formula; system; functional; result
the gas-phase ligand exchange SiH(OCH3)3 + AlH3 → SiH2(OCH3)2 + AlH2(CH3O); -; ωB97X-D3(BJ); "R_Si–O (reacting bond in reactant 1) 1.63 Å; Mayer bond order of the reacting Si-O bond in the first reactant 1.19; Hirshfeld stockholder charge of the first reactant's silicon atom 0.50 e; internuclear distance of the reacting Al–H bond in the second reactant 1.59 Å; MBO of the reacting Al–H bond in reactant 2 0.95; Hirshfeld charge on Al in the second reactant 0.49 e"
intermediate in the aqueous cleavage of the Si-O bond of Si(CF3)(OH)2-OSiH3 (a cluster model of a low-k film or a silane's monolayer) by OH⁻; "3 further explicit waters, etchant at 1 mol/L, associative path; at this point: adduct"; B3LYP-D4/C-PCM; Si–O(leaving group) distance 1.758 Å
the fourth intermediate in the aqueous cleavage of the Si-O bond of Si(NH2)2(OH)-OSiH3 (a cluster model of silicon oxynitride) by two HF; "3 further explicit waters, etchant at 1 mol/L, its parts already together, associative path; at this point: adduct"; B3LYP-D4/C-PCM; "Si–O(leaving group) distance 1.906 Å; interatomic distance between Si and F in the new bond 1.706 Å; bond angle between the newly attached and departing groups 84 °"
third transition state in the aqueous cleavage of the Si-O bond of SiF3-OGa(OH)2(H2O) (a cluster model of a silicate of Ga) by H3PO4; "3 further explicit waters, etchant at 1 mol/L, associative path; at this point: Si-O forms"; B3LYP-D4/C-PCM; "Si–O(leaving group) distance 1.765 Å; magnitude of the imaginary frequency ν‡ 50 cm⁻¹; silicon–oxygen separation along the forming bond 3.249 Å; angle between the incoming and leaving groups at the reaction center 74 °"
transition state 2 along the aqueous OH⁻ pathway cleaving Si-O in Si(CH3)(OH)2-OSiH3, a cluster representing a low-k organosilicate; "6 further explicit waters, etchant at 1 mol/L, associative path; at this point: Si-O breaks"; B3LYP-D4/C-PCM; "Si–O(leaving group) distance 2.219 Å; magnitude of the imaginary frequency ν‡ 151 cm⁻¹"
first intermediate in the aqueous cleavage of the Si-O bond of SiF-O at a corner of the prism Si6O9, on the edge between its two triangles, whose other corners bear H (a cluster model of SiO2) by HF; "3 further explicit waters, etchant at 1 mol/L, associative path; at this point: adduct"; B3LYP-D4/C-PCM; Si–O(leaving group) distance 1.666 Å
the first intermediate in the aqueous cleavage of the Si-O bond of Si(OH)2F-OSiH3 (a cluster model of SiO2) by water; "2 further explicit waters, in pure water, associative path; at this point: adduct"; B3LYP-D4/C-PCM; Si–O(leaving group) distance 1.648 Å
the third intermediate in the aqueous cleavage of the Si-O bond of Si(OH)3-OB(OH)3⁻ (a cluster model of borosilicate glass) by HF with HCl; "3 further explicit waters, etchant at 1 mol/L, its parts already together, associative path; at this point: adduct"; B3LYP-D4/C-PCM; "Si–O(leaving group) distance 1.835 Å; interatomic distance between Si and F in the new bond 1.686 Å; bond angle between the newly attached and departing groups 175 °"
fifth transition state in the aqueous cleavage of the Si-O bond of SiF3-OSiH3 (a cluster model of SiO2) by OH⁻; "6 further explicit waters, etchant at 1 mol/L, associative path; at this point: Si-O breaks"; B3LYP-D4/C-PCM; "Si–O(leaving group) distance 2.474 Å; magnitude of the imaginary frequency ν‡ 70 cm⁻¹"
second transition state in the aqueous cleavage of the Si-O bond of Si(OH)2-O in the ring Si(OH)2O(SiH2O)3 (a cluster model of SiO2) by water (helped by NH3); "3 further explicit waters, etchant at 1 mol/L, associative path; at this point: Si-O breaks"; B3LYP-D4/C-PCM; "Si–O(leaving group) distance 2.246 Å; magnitude of the imaginary frequency ν‡ 178 cm⁻¹"
fourth transition state in the aqueous cleavage of the Si-O bond of Si(C6H5)(OH)2-OSiH3 (a cluster model of a low-k film or a silane's monolayer) by HF with H3O⁺; "3 further explicit waters, etchant at 1 mol/L, its parts already together, associative path; at this point: Si-O breaks"; B3LYP-D4/C-PCM; "Si–O(leaving group) distance 2.327 Å; magnitude of the imaginary frequency ν‡ 130 cm⁻¹"
first transition state in the aqueous cleavage of the Si-O bond of Si(OH)2-O in the ring Si(OH)2O(SiH2O)2 (a cluster model of strained SiO2) by H3PO4 with H3O⁺; "3 further explicit waters, etchant at 1 mol/L, its parts already together, associative path; at this point: Si-O forms"; B3LYP-D4/C-PCM; "Si–O(leaving group) distance 1.687 Å; magnitude of the imaginary frequency ν‡ 84 cm⁻¹; silicon–oxygen separation along the forming bond 2.148 Å; angle between the incoming and leaving groups at the reaction center 176 °"
third transition state in the aqueous cleavage of the Si-O bond of Si(OH)3-OSi(CH3)3 (a cluster model of a silylated oxide or low-k film) by water; "3 further explicit waters, in pure water, associative path; at this point: Si-O breaks"; B3LYP-D4/C-PCM; "Si–O(leaving group) distance 2.234 Å; magnitude of the imaginary frequency ν‡ 135 cm⁻¹"
the intermediate in the aqueous cleavage of the Si-O bond of Si(OSiH3)3-OSiH3 (a cluster model of SiO2) by H2PO4⁻; "3 further explicit waters, etchant at 1 mol/L, associative path; at this point: adduct"; B3LYP-D4/C-PCM; Si–O(leaving group) distance 1.685 Å
Si(OCH3)4 + HCOOH → Si(OCH3)3(OCHO) + CH3OH protolysis transition state in the gas phase; reaction path with 2S+1 = 1; ωB97X-D3(BJ); "r(Si–O) for the bond being broken 1.86 Å; Si-O Mayer bond order (breaking bond) 0.70; r(H–O) for the bond being broken 1.46 Å; H-O Mayer bond order (breaking bond) 0.28; interatomic distance R(Si-O) of the incipient bond 1.83 Å; Mayer bond order of the developing silicon–oxygen bond 0.75"
the intermediate in the aqueous cleavage of the Si-O bond of Si((CH2)3NH2)(OH)2-OSiH3 (a cluster model of a low-k film or a silane's monolayer) by water (helped by H3PO4); "3 further explicit waters, etchant at 1 mol/L, associative path; at this point: adduct"; B3LYP-D4/C-PCM; Si–O(leaving group) distance 1.773 Å
the second intermediate in the aqueous cleavage of the Si-O bond of Si(OH)F2-OSi(OH)3 (a cluster model of SiO2) by HF with H3PO4; "3 further explicit waters, etchant at 1 mol/L, its parts already together, associative path; at this point: adduct"; B3LYP-D4/C-PCM; Si–O(leaving group) distance 1.960 Å
gas-phase protolysis SiCl(CH3)3 + CH3C(O)OH → Si(CH3)3(OC(CH3)(O)) + HCl; -; ωB97X-D3(BJ); "r(Si–O) for the bond formed in the first product 1.71 Å; Si–O Mayer bond order in the first product (new bond) 1.00; net atomic charge of Si in the first product by Hirshfeld partitioning 0.45 e; r(H–Cl) for the bond formed in the second product 1.28 Å; second-product Mayer bond order for the newly created H–Cl bond 0.99"
first intermediate in HF-induced Si–O bond rupture in water for a Si(OH)2F–OSi(OH)3 cluster representing SiO2; "1 further explicit water, etchant at 1 mol/L, associative path; at this point: adduct"; B3LYP-D4/C-PCM; Si–O(leaving group) distance 1.675 Å
the first transition state in the aqueous cleavage of the Si-O bond of Si(OH)3-OTi(OH)3 (a cluster model of a silicate of Ti) by acid hydrolysis with H3O⁺; "3 further explicit waters, etchant at 1 mol/L, associative path; at this point: Si-O forms and H transfer"; B3LYP-D4/C-PCM; "Si–O(leaving group) distance 1.696 Å; magnitude of the imaginary frequency ν‡ 661 cm⁻¹; silicon–oxygen separation along the forming bond 1.860 Å; angle between the incoming and leaving groups at the reaction center 86 °"
the third transition state in the aqueous cleavage of the Si-O bond of Si(OH)3-OB(OH)3⁻ (a cluster model of borosilicate glass) by H3PO4 with H3O⁺; "3 further explicit waters, etchant at 1 mol/L, its parts already together, associative path; at this point: Si-O breaks"; B3LYP-D4/C-PCM; "Si–O(leaving group) distance 2.192 Å; magnitude of the imaginary frequency ν‡ 103 cm⁻¹"
third activated complex of the reaction in which HF splits the silicon–oxygen bond of Si(OH)2F-OSi(OH)3 (a cluster mimicking SiO2) in aqueous solution; "4 further explicit waters, etchant at 1 mol/L, associative path; at this point: Si-O breaks"; B3LYP-D4/C-PCM; "Si–O(leaving group) distance 2.216 Å; magnitude of the imaginary frequency ν‡ 120 cm⁻¹"
second intermediate in the aqueous cleavage of the Si-O bond of Si(NH2)(OH)2-OSiH3 (a cluster model of silicon oxynitride) by H3PO4 with H3O⁺; "3 further explicit waters, etchant at 1 mol/L, its parts already together, associative path; at this point: adduct"; B3LYP-D4/C-PCM; Si–O(leaving group) distance 1.706 Å
first transition state (TS1) for OH⁻ attack on Si(OSiH3)F2-OSiH3 (a cluster representing SiO2) leading to Si–O bond rupture in water; "6 further explicit waters, etchant at 1 mol/L, associative path; at this point: Si-O forms and H transfer"; B3LYP-D4/C-PCM; "Si–O(leaving group) distance 1.608 Å; magnitude of the imaginary frequency ν‡ 120 cm⁻¹; silicon–oxygen separation along the forming bond 2.407 Å; angle between the incoming and leaving groups at the reaction center 82 °"